Simulation summary

gaseous NH2Cl, name: chloroamine | binary-encounter-Bethe (BEB) theory on Hartree-Fock orbitals with an ωB97M-V threshold (remark: not checked against measurements) | total ionisation cross section σ_ion for 100 eV electrons: 5.65 Å² | total ionisation cross section σ_ion for 200 eV electrons: 4.49 Å² | total ionisation cross section σ_ion for 500 eV electrons: 2.63 Å² | total ionisation cross section σ_ion for 1000 eV electrons: 1.59 Å²
gaseous AsH2(OMe), name: methoxyarsine | binary-encounter-Bethe (BEB) theory on Hartree-Fock orbitals with an ωB97M-V threshold (remark: not checked against measurements) | total ionisation cross section σ_ion for 100 eV electrons: 8.29 Å² | total ionisation cross section σ_ion for 200 eV electrons: 6.56 Å² | total ionisation cross section σ_ion for 500 eV electrons: 3.84 Å² | total ionisation cross section σ_ion for 1000 eV electrons: 2.33 Å²
gaseous WF5(SMe), name: pentafluoro(methanethiolato)tungsten | binary-encounter-Bethe (BEB) theory on Hartree-Fock orbitals with an ωB97M-V threshold (remark: not checked against measurements; Hartree-Fock's electronic state may differ from DFT's) | total ionisation cross section σ_ion for 100 eV electrons: 13.2 Å² | total ionisation cross section σ_ion for 200 eV electrons: 11.7 Å² | total ionisation cross section σ_ion for 500 eV electrons: 7.54 Å² | total ionisation cross section σ_ion for 1000 eV electrons: 4.76 Å²
gaseous Mo(SiH3)F5, name: pentafluoro(silyl)molybdenum | binary-encounter-Bethe (BEB) theory on Hartree-Fock orbitals with an ωB97M-V threshold (remark: not checked against measurements; Hartree-Fock's electronic state may differ from DFT's) | total ionisation cross section σ_ion for 100 eV electrons: 11.6 Å² | total ionisation cross section σ_ion for 200 eV electrons: 10.4 Å² | total ionisation cross section σ_ion for 500 eV electrons: 6.78 Å² | total ionisation cross section σ_ion for 1000 eV electrons: 4.29 Å²